Within RPBE ΔSCF on r2SCAN+rVV10 geometries, a Br atom (bonded to Ti, and to Ir of the surface; one of 3 alike) of intact adsorbed TiBr4 on (2×2) phase of fcc-site O on Ir(111) at 1/4 ML coverage (adsorbed at an areal density of 0.98/nm²) (remark: not checked against measurements; at best metastable, as a reacted form is lower; a bond of the surface opens) is found to have a BE(Br 3d5/2) + Φ(adsorbate-free surface) − BE(Br 3d5/2, Br bonded to Ti in TiBr4 gas) of -1.87 eV.

Within DFT (PBEsol), the step along the [-12-10] direction, of the type produced by an offcut toward (0001), on the (10-11)-oriented surface of Co (P63/mmc) (vicinal surface: (20-23), unreconstructed, step height: one layer, terrace width: 10.0 Å, terrace termination: short d_12, edge termination: 2nd lowest PBEsol energy, min. CN: 7 (Co)) (remark: such dipoles came out smaller than the few measured ones) is found to have a step-edge dipole p_step per unit cell along the step (positive if the work function drops) of 0.121 D.

The etch step (*Ge)2(*GeH)Ge(SH) + HF(g) + HF(g) → (*Ge)(*GeH)GeF(SH) + *GeH + HF(g) (HF breaking the Ge-Ge back bond, with a second HF as the proton's relay) on Ge(100)-(2×1), with one SH and one H on each dimer, and every SH on the same side of the row (at a site where one Ge atom starts bonded to S at 2.26, Ge at 2.45, Ge at 2.46, Ge at 2.50 Å, 1.28 nm² cell) was studied in transition-state theory on RPBE//r2SCAN+rVV10 (remark: r2SCAN+rVV10 missed its lab check on barriers), where its log10 of the surface reaction rate constant in s⁻¹ at 25 °C, from the adsorbed state equals -12.1.

Within RPBE, an isolated Ti adatom at the B-type step (triangular microfacet) on Pt(111) (remark: the same calculation in r2SCAN+rVV10 missed its lab check on metal adatoms; the adatom is metastable, as it's lower once it enters or rearranges the surface; the program warned about an electronic state) is found to have a ΔE_ads at the bottom of the step, from the free atom (negative for exothermic adsorption) of -6.866 eV.

initially bare Mo(100), after adsorbing 7.6 H per nm² (0.79 nm² cell) was studied in r2SCAN+rVV10 (remark: from a provisional projection; r2SCAN+rVV10's magnetism here may be an artefact), where its mean ICOHP per H–Mo bond, added H with 2 Mo neighbours equals -2.20 eV and its mean ICOBI per H–Mo bond, added H with 2 Mo neighbors equals 0.35.

Within r2SCAN+rVV10//rev-vdW-DF2, SiHI2 adsorbed on Si-terminated C54-TiSi2(111) precovered with 5.9 I per nm² (1.36 nm² cell) (remark: the same calculation in rev-vdW-DF2 missed its lab check on clean surfaces; the surface itself rearranges; the layer rearranges into a higher form than its reference, and a lower one may exist; the layer has a lower arrangement that the search missed) is found to have a formation energy relative to HI(g), SiH4(g) and H2(g) of -1.54 eV and a change in E_ads with respect to the pristine surface (positive = less strongly bound) of 0.91 eV.

Al-substituted ZnSe (F-43m, 1.56% Al occupancy on the Zn site, 3.4×10²⁰ cm⁻³) (periodic dopants in charge state q = 0, undoped lattice parameters from r2SCAN, w/o SOC) was studied in LAK on r2SCAN geometries (remark: the same calculation in HSE06 missed its lab check), where its calculated Δ(E_C − E_V) on doping for the host-like band edges equals -0.011 eV.

Within PBEsol on rescaled r2SCAN geometries, F trapped at a vacancy of Ni in NiSi2 (Fm-3m) (F next to 2 Si, one Si atom moved from its own site to a site of Ni) (remark: not checked against measurements) is found to have a vacancy trapping energy of interstitial fluorine neglecting zero-point energy (positive when trapping is favorable) of 0.38 eV and an energy released when the vacancy captures an interstitial F atom (positive if exothermic, with r²SCAN zero-point correction) of 0.36 eV.

Within ωB97X-D3(BJ), the transition state of the gas-phase insertion Nb(CH3)3Cl2 + SiF2 → Nb(SiF2CH3)(CH3)2Cl2 (singlet path) is found to have a magnitude of the imaginary wavenumber of 58 cm^-1 and a sum of Hirshfeld charges on the atoms of the first reactant of 0.03 e.

Within PBEsol on HSE06 geometries, C on O's site next to W on Hf's site in monoclinic HfO2 (P21/c) (charge -1, spin 1/2, on the O site with 4 Hf at a mean 2.20 Å, about C1 symmetry, nucleus: O with 1 W at 2.00 Å and 2 Hf at 2.05 to 2.12 Å, 2.0 Å from the atom with the most spin) is found to have a ¹⁷O A_iso of 4.65 MHz, an axial component of the ¹⁷O hyperfine tensor, (A∥ − A_iso)/2 of -5.02 MHz, a C_Q(¹⁷O) of -2.16 MHz and a net spin within the atom's Voronoi cell of 0.061 electrons.

Within r2SCAN ΔSCF on r2SCAN+rVV10 geometries, an F atom (in F4Mo; bonded to Mo, and to Ga of the surface) of the adsorbed product of the step O-H* + O-MoF5* → (O)2MoF4* + HF (earlier: MoF6 binds at O-H and loses F as HF) on amorphous InGaZnO4 surface with OH at an areal density of 6.9 nm⁻² (adsorbed at an areal density of 0.86/nm²) (remark: its lab check passed, but had no case like this; one small patch, and a learned potential made the glass; the surface is metastable, as it has a lower form; the product may have lower forms) is found to have a BE(F 1s) relative to E_vac of the surface prior to adsorption (single-line experimental calibration) of 690.34 eV.

Within r2SCAN meta-GGA, an O vacancy holding one H in amorphous In-Si-Zn oxide (In:Si:Zn = 3:1:2) (charge +1, with H bonded to Zn at 1.78 Å, In at 1.78 Å, and 2.64 Å from the nearest O) (remark: a learned potential made the glass; this method's wavenumbers just missed their lab check) is found to have a highest harmonic vibrational frequency of H of 1625 cm^-1 and a Bader net charge on hydrogen of -0.40 e.

Within r2SCAN+rVV10, the band of the W-C stretch of CH bonded to two C and W (mixed with the skeletal bend at CH bonded to two C and W; skeletal bend at C bonded to two C, N and two W; the higher in wavenumber of 2 such; one mode per cell) at the reacting site after the step aniline → NHPh* + H* (aniline dissociates at a bond to H) on clean W(110) surface (A_cell = 1.1 nm²) (remark: not checked against measurements; the product may have lower forms) is found to have an I_IR per cell (E ⊥ surface) of 0.0 km/mol.

Within HSE06 at r2SCAN's lattice, N on O's site next to Y on Zr's site in monoclinic ZrO2 (P21/c) (charge +1, at a 3-fold site of O, C1 symmetry, local vibrational mode: the only one, mainly a stretch of O-N) (remark: its lab check passed, but had no case like this) is found to have an ω_harm of 1058 cm^-1.

Within r2SCAN with HSE06 band edges, Sn-site Pd in ordered inverse spinel Zn2SnO4 (P4122) is found to have a ZPL position for electron capture by a center of charge +1 of 2.39 eV, a reorganization energy for electron capture by the q = +1 defect of 0.30 eV and an emission linewidth at 300 K for electron capture by the +1 charge state of 0.29 eV.

Within rev-vdW-DF2, the reaction Co(iPr-dad)2* → Co(CH3CH(CH3)NCHCNCH(CH3)CH3)(iPr-dad)* + H* on Co/Si-terminated CoSi(100) precovered with 10.2 H per nm² (1.56 nm² cell, iPr-dad: 1,4-diisopropyl-1,4-diazabutadiene) (remark: this method missed its lab check on clean surfaces' barriers; it binds differently on the clean surface) is found to have a TS energy shift, covered minus clean surface, gas-referenced of 1.59 eV.